First-principles data

[SevenNet-0 (machine-learned potential)] Si-I: shear modulus (Hill average) = 51.11 GPa, Young's modulus (Hill average) = 130.6 GPa, elastic constant C11 = 154.6 GPa, elastic constant C12 = 69.73 GPa, elastic constant C44 = 57.88 GPa, Poisson's ratio (Hill average) = 0.278 [lab value: shear modulus 66.5 GPa, Young's modulus 160 GPa (300 K, nominal value), C11 165.7 GPa (single crystal, 298 K, adiabatic), C12 63.9 GPa (diamond, single crystal, pure), C44 79.59 GPa (diamond cubic, single crystal), Poisson's ratio 0.22 (polycrystal, polysilicon)]
[DFT-LDA] MnS2 (space group Pa-3): density of states within about 0.4 eV of the Fermi level = 0.759 states/eV per atom, spin polarisation near the Fermi level = -89.76 %, largest spin moment on one atom = 0.986 μB [lab value: MnS2 (pyrite, Pa-3): ordered moment 5 μB (for Mn)]
[rev-vdW-DF2] Y2Se3 (space group Pnma): energy of formation = -1.95 eV per atom
[DFT-LDA] AlTaO4 (space group P-4m2): energy of formation = -3.12 eV per atom